- Ru(0001)-(1×1)-H with H in all fcc hollows, C atom (in C2H3; bonded to H and C, and to 3 Ru of the surface) of reacted C2H2 (turned into C2H3 (with H from the slab, on Ru)), adsorbed at an areal density of 0.99/nm²: r2SCAN on r2SCAN+rVV10 geometries (remark: other products may be lower) Q_Bader of C (ground state) -0.35 e, QTAIM charge of C in the presence of the core hole, including the hole's charge -1.14 e, Bader electrons gained by the adsorbate upon core-hole creation (overestimates the charge transfer) 0.97
- Mo(110)-(2×1) with 0.5 ML of O in threefold hollow sites, C atom (bonded to 3 H and C) of intact adsorbed BuNH2, adsorbed at an areal density of 0.89/nm²: r2SCAN on r2SCAN+rVV10 geometries (remark: the hole is probably overscreened in this small cell) QTAIM charge of C in the presence of the core hole, including the hole's charge -1.12 e, Bader electrons gained by the adsorbate upon core-hole creation (overestimates the charge transfer) 0.24
- Si(100)-(2×1), with one Cl on each dimer atom, C atom (bonded to 3 H and N; one of 2 alike) of intact adsorbed 1,3-dimethylimidazol-2-ylidene, coverage 0.85 per nm²: r2SCAN on r2SCAN+rVV10 geometries (remark: a bond of the surface opens) Q_Bader of C (ground state) 0.40 e, QTAIM charge of C in the presence of the core hole, including the hole's charge -0.79 e, Bader electrons gained by the adsorbate upon core-hole creation (overestimates the charge transfer) 0.19, full span of initial-state C 1s XPS shifts within the set of like atoms (highest − lowest) 0.30 eV
- dried a-SiO₂ with strained, exposed Si atoms and 1.4 free OH groups per nm², C atom (bonded to 2 H and 2 C; C-C 1.52 to 1.53 Å; one of 2 alike) of intact adsorbed HexSH, adsorbed at an areal density of 0.69/nm²: r2SCAN on r2SCAN+rVV10 geometries (remark: one small patch, and a learned potential made the glass; the surface is metastable, as it has a lower form) Q_Bader of C (ground state) 0.14 e, QTAIM charge of C in the presence of the core hole, including the hole's charge -1.06 e, Bader electrons gained by the adsorbate upon core-hole creation (overestimates the charge transfer) 0.05, full span of initial-state C 1s XPS shifts within the set of like atoms (highest − lowest) 0.14 eV
- monoclinic hafnium oxide [P2₁/c], hydrogen-carbon pair (Hᵢ–C_O), charge +1, on the O site with 3 Hf at 2.04 to 2.14 Å, atom: C with 1 H at 1.09 Å, 1 O at 1.53 Å and 3 Hf at 2.18 to 2.84 Å, part of the defect: r2SCAN meta-GGA QTAIM atomic charge of C in the ground state -0.51 e
- hydroxylated α-Al2O3(0001), with 15.3 bridging OH per nm², C atom (in C6H16HfN2; bonded to 3 H and C; one of 2 alike) of the adsorbed product of the step O-H* + O-Hf(NEtMe)3* → (O)2Hf(NEtMe)2* + HNEtMe (earlier: Hf(NEtMe)4 binds at O-H and loses NEtMe as HNEtMe), coverage 0.73 per nm²: r2SCAN on r2SCAN+rVV10 geometries (remark: the product may have lower forms) Q_Bader of C (ground state) 0.03 e, QTAIM charge of C in the presence of the core hole, including the hole's charge -1.13 e, Bader electrons gained by the adsorbate upon core-hole creation (overestimates the charge transfer) 0.12, full span of initial-state C 1s XPS shifts within the set of like atoms (highest − lowest) 0.20 eV
- beta-gallium oxide, hydrogen-carbon pair (Hᵢ–C_O), charge +1, on the O site with 3 Ga at 1.84 to 1.94 Å, atom: C with 1 O at 1.61 Å and 3 Ga at 1.93 to 1.98 Å, part of the defect: r2SCAN meta-GGA QTAIM atomic charge of C in the ground state -0.77 e
- Ir(111)-(2×2)-O (θ = 1/4, fcc sites), C atom (bonded to 3 H and C; 3.7 Å above the adsorbate-free surface's top heavy atom) of intact adsorbed Ru(EtCp)2, adsorbed at an areal density of 0.98/nm²: r2SCAN on r2SCAN+rVV10 geometries (remark: partly dissociated, with a bond stretched by over 18%) Q_Bader of C (ground state) 0.10 e